Computed values

- first transition state in the aqueous cleavage of the Si-Si bond of SiH-Si at a corner of a ten-atom cage cut from silicon and capped with H, as on a (111) face (a cluster model of silicon) by water (helped by H3PO4), 3 further explicit waters, etchant at 1 mol/L, associative path; at this point: Si-O forms and H transfer: ωB97M-V/SMD//B3LYP-D4 Wiberg bond index of the Si–Si bond to the leaving group 0.96, charge of the central Si in Knizia's intrinsic atomic orbital scheme 0.55 e, leaving Si atom charge (IAO) 0.20 e, Si-O Wiberg bond order (forming bond) 0.52
- second intermediate in the aqueous cleavage of the Si-Si bond of SiHF-Si on an edge of a ten-atom cage cut from silicon and capped with H, as on a (100) face (a cluster model of silicon) by NH2O⁻, 3 further explicit waters, etchant at 1 mol/L, associative path; at this point: adduct: ωB97M-V/SMD//B3LYP-D4 Wiberg bond index of the Si–Si bond to the leaving group 0.64, charge of the central Si in Knizia's intrinsic atomic orbital scheme 1.12 e, leaving Si atom charge (IAO) -0.14 e
- first transition state in the aqueous cleavage of the Si-Si bond of Si(OH)3-Si(OH)3 (a cluster model of silicon) by water, 3 further explicit waters, in pure water, associative path; at this point: Si-O forms and 2 H transfers: ωB97M-V/SMD//B3LYP-D4 Wiberg bond index of the Si–Si bond to the leaving group 0.79, charge of the central Si in Knizia's intrinsic atomic orbital scheme 1.44 e, leaving Si atom charge (IAO) 1.42 e, Si-O Wiberg bond order (forming bond) 0.47
- first intermediate in the aqueous cleavage of the Si-Si bond of SiF3-SiH(SiH3)2 (a cluster model of silicon) by water, 3 further explicit waters, in pure water, associative path; at this point: adduct: ωB97M-V/SMD//B3LYP-D4 Wiberg bond index of the Si–Si bond to the leaving group 0.88, charge of the central Si in Knizia's intrinsic atomic orbital scheme 1.68 e, leaving Si atom charge (IAO) -0.09 e, Wiberg bond order of the new Si–O bond 0.56
- second transition state in the aqueous oxidation of the Si-Si bond of SiH3-SiH3 (a cluster model of silicon) by H2O2, 2 further explicit waters, etchant at 1 mol/L, multistep oxidation; at this point: Si-O forms, Si-Si breaks and O-O breaks: ωB97M-V/SMD//B3LYP-D4 Wiberg bond index of the Si–Si bond to the leaving group 0.84, charge of the central Si in Knizia's intrinsic atomic orbital scheme 0.33 e, leaving Si atom charge (IAO) 0.60 e, Si-O Wiberg bond order (forming bond) 0.12
- the second transition state in the aqueous cleavage of the Si-Si bond of SiH(OSiH3)2-SiH3 (a cluster model of silicon's native oxide) by HF with H3O⁺, 3 further explicit waters, etchant at 1 mol/L, its parts already together, associative path; at this point: Si-Si breaks and H transfer: ωB97M-V/SMD//B3LYP-D4 Wiberg bond index of the Si–Si bond to the leaving group 0.20, charge of the central Si in Knizia's intrinsic atomic orbital scheme 1.66 e, leaving Si atom charge (IAO) -0.24 e
- second transition state of HF2⁻-induced Si-Si bond cleavage in the Si cluster model SiH(SiH3)2-SiH3 in aqueous solution, 2 further explicit waters, etchant at 1 mol/L, associative path; at this point: Si-Si breaks: ωB97M-V/SMD//B3LYP-D4 Wiberg bond index of the Si–Si bond to the leaving group 0.58, charge of the central Si in Knizia's intrinsic atomic orbital scheme 0.46 e, leaving Si atom charge (IAO) -0.01 e